Simulation summary

## bismuth zinc titanium oxide (Bi2ZnTiO6) in #146
r²SCAN results
highest vibration at Γ, without the longitudinal shift: 692 cm⁻¹
strongest Raman line between 120 and 400 cm⁻¹: 196 cm⁻¹
scattering efficiency of the strongest Raman line between 120 and 400 cm⁻¹: 524.2 10⁻⁹ per cm and steradian
scattering efficiency of all the Raman lines between 120 and 400 cm⁻¹, longitudinal ones aside: 2402.1 10⁻⁹ per cm and steradian
share of the strongest Raman line between 120 and 400 cm⁻¹ in the spectrum's area: 15 %